AM05 gives SrIn4Bi2 (C2/m) a density of states within about 0.2 eV of the Fermi level of 0.511 states/eV per atom.
DFT-r2SCAN gives CaInGe (C2/m) a density of states within about 0.2 eV of the Fermi level of 0.252 states/eV per atom, a Drude plasma energy (mean over directions) of 3.468 eV and a resistivity times mean free path, ρλ (mean over directions) of 31.61 10⁻¹⁶ Ω m².
DFT-r2SCAN gives ordered YP0.75Sb0.25 (Cmmm) (lattice parameters set to Y4As3Sb values) a density of states within about 0.2 eV of the Fermi level of 0.079 states/eV per atom.
r²SCAN+SOC gives MoTi3C4 (I4/mmm) a density of states within about 0.2 eV of the Fermi level of 0.289 states/eV per atom.